Compound, Space group, System, Functional, Calculated E_gap [eV], measured
L21 VNi₂Al, -, -, HISS, 0.00, "band gap 0 eV (Heusler, a metal, no gap)"
Ti₂TaS₅Se, P3m1, at 6 GPa, HISS, 0.00, -
AcAlTe₂, P2₁/m, -, HSE06, 1.36, -
BaVNiAs2, I-4m2, on the lattice of BaVNiP2, r2SCAN, 0.00, -